DFT results

## indium zinc oxide (amorphous, 1 In per 3 Zn), Zn atom (bonded to 4 O at 1.91 to 2.06 Å), no defects, quench #1
LAK on r2SCAN geometries results
remark: such values missed their lab check; a learned potential made the glass
⁶⁷Zn C_Q: -21.9 MHz

## amorphous indium gallium zinc oxide with an atomic ratio of In:Ga:Zn = 1:2:1, Zn atom (bonded to 5 O; to 4 O without the defect; 3.27 Å from the defect) at an O vacancy (charge +2; the missing O was bonded to 2 Ga and 1 Zn; nearest metals Zn at 2.2 Å, Ga at 2.3 Å, Ga at 2.6 Å, Zn at 3.3 Å and Zn at 3.5 Å)
LAK on r2SCAN geometries results
remark: such values missed their lab check; a learned potential made the glass
⁶⁷Zn C_Q: 18.2 MHz